At the r2SCAN level, Ti on La's site in hexagonal La2O3 (space group P-3m1) (charge -1) (remark: such values missed their lab check, which had only other elements; the ground state's spin is unsure) shows an initial-state La 3d BE shift vs. the perfect crystal (avg. of 4 atoms, 3.3 Å from defect center) of -0.10 eV, an initial-state La 3d BE shift vs. the perfect crystal (avg. of 2 atoms, 3.9 Å from defect center) of 0.04 eV, an initial-state La 3d core-level shift ΔE_B with respect to the perfect crystal for the atom at 4.6 Å from the defect centre of -0.23 eV and an initial-state La 3d core-level shift ΔE_B with respect to the perfect crystal for the atom at 4.7 Å from the defect centre of -0.24 eV.